First-principles data

compound	symmetry	case	theory	result
CaNiSiN	P4/nmm	-	r²SCAN	E_f -1.01 eV atom⁻¹
Al1 Cu1 Li2 O4	P2/m	V_O⁰ defect, O-rich	r²SCAN	energy of formation 2.17 eV
B3 Mo1 Ta1(010)	Cmcm	-	the study of adsorption in HSE06+D4 (starting from r²SCAN's structures)	E_ads(S) from HSE06+D4 -2.25 eV
Zr₂PbC MAX phase(0001)	-	-	RPA, on RPBE's structures	RPA adsorption energy of CO -2.36 eV
AgS2	Pa-3	-	r²SCAN+rVV10	V/N 19.5 Å³ per atom
gamma-tantalum oxide nitride	-	-	r²SCAN	shear modulus μ 80 GPa; Young's modulus (Y) 217 GPa
Ag3 F6 In1	P2₁/c	-	r²SCAN	E_f -1.83 eV atom⁻¹
Ca4 O6 Pd1	R3̄c	-	r²SCAN	net magnetization 0.00 μB/atom
Mg3 S4 Zn1	Pmn2₁	-	r²SCAN+rVV10	V/N 21.6 Å³ per atom
InAlSb2	P-4m2	-	HSE06	net magnetization 0.00 μB/atom
La6MgSi2	P-62m	-	r²SCAN	E_f -0.37 eV atom⁻¹
As23 Ir8 S1	Pm	-	HSE06	calculated band-gap energy 0.76 eV
K2 N2 Si1	Ibam	-	HSE06	calculated minimum vertical gap between the valence and conduction bands 3.53 eV
Ba15 O32 Sn8 Sr1	Cm	-	r²SCANh	net magnetization 0.00 μB/atom
Na₂GeO₃ (sodium metagermanate)	Cmc2₁	-	r²SCAN for the defects, against the other code's G0W0 band edges	p-type limit of EF − EV(G0W0) 1.83 eV; E_CBM(G0W0) − EF at the n-type doping limit -0.02 eV
O4 Sn1 Zr1	Cmmm	Sr_Sn defect	the study of a defect (r²SCAN, against HSE06's band edges, with one trapped carrier's self-interaction removed)	ΔHf of the defect at EF = E_VBM + Eg/2 in its most favorable growth limit 2.87 eV